DFT results

| compound | space group | case | functional | result |
|---|---|---|---|---|
| Ga2SnTe | I-42d | - | HSE06 with independent particles | electronic contribution to the relative permittivity from HSE06 bands at the independent-particle level 12.92; optical absorption coefficient at 248 nm (HSE06 bands) 133.95 per μm |
| LaCu3S3 | R-3 | - | HSE06 with independent particles | electronic contribution to the relative permittivity from HSE06 bands at the independent-particle level 7.24; optical absorption coefficient at 193 nm (HSE06 bands) 91.08 per μm |
| Sr5Sb2O2 | Ima2 | - | HSE06 with independent particles | electronic contribution to the relative permittivity from HSE06 bands at the independent-particle level 6.05; optical absorption coefficient at 193 nm (HSE06 bands) 90.68 per μm |
| TiNb3O6 | R-3 | wavelength: 589 | HSE06 with independent particles | electronic contribution to the relative permittivity from HSE06 bands at the independent-particle level 8.27 |
| Cs2NbF6 | P-3m1 | - | HSE06 with independent particles | electronic contribution to the relative permittivity from HSE06 bands at the independent-particle level 2.35; optical absorption coefficient at 193 nm (HSE06 bands) 0.361 per μm |
| GaSiO3 | P1 | wavelength: 248 | HSE06 with independent particles | electronic contribution to the relative permittivity from HSE06 bands at the independent-particle level 2.87; Abbe number from the HSE06 band structure 33.9 |
| delafossite copper indium oxide | - | - | HSE06 with independent particles | electronic contribution to the relative permittivity from HSE06 bands at the independent-particle level 4.08; optical absorption coefficient at 193 nm (HSE06 bands) 57.38 per μm |
| NaCuO2 | C2/m | - | HSE06 with independent particles | electronic contribution to the relative permittivity from HSE06 bands at the independent-particle level 4.47 |
| MgZrO3 | R-3 | wavelength: 193 | HSE06 with independent particles | electronic contribution to the relative permittivity from HSE06 bands at the independent-particle level 3.60; Abbe number from the HSE06 band structure 45.6 |
| Ag2ZnSiTe4 | I-4 | - | HSE06 with independent particles | electronic contribution to the relative permittivity from HSE06 bands at the independent-particle level 7.97; optical absorption coefficient at 248 nm (HSE06 bands) 91.50 per μm |
| TlPdF6 | P-1 | - | HSE06 with independent particles | electronic contribution to the relative permittivity from HSE06 bands at the independent-particle level 3.06; optical absorption coefficient at 193 nm (HSE06 bands) 56.16 per μm |
| Sr3AlSb3 | Cmce | - | HSE06 with independent particles | electronic contribution to the relative permittivity from HSE06 bands at the independent-particle level 8.89; optical absorption coefficient at 193 nm (HSE06 bands) 134.81 per μm |
| In2Se2S | I41md | - | HSE06 with independent particles | electronic contribution to the relative permittivity from HSE06 bands at the independent-particle level 5.01; optical absorption coefficient at 248 nm (HSE06 bands) 54.72 per μm |
| Cu2SiTe2Se | Cmc21 | - | HSE06 with independent particles | electronic contribution to the relative permittivity from HSE06 bands at the independent-particle level 9.41; optical absorption coefficient at 248 nm (HSE06 bands) 85.50 per μm |
| K5CoO2Se | P4/mmm | - | HSE06 with independent particles | electronic contribution to the relative permittivity from HSE06 bands at the independent-particle level 3.26; optical absorption coefficient at 193 nm (HSE06 bands) 53.67 per μm |
| Ba2AmHfO6 | P4/mmm | - | HSE06 with independent particles | electronic contribution to the relative permittivity from HSE06 bands at the independent-particle level 4.11; optical absorption coefficient at 193 nm (HSE06 bands) 30.96 per μm |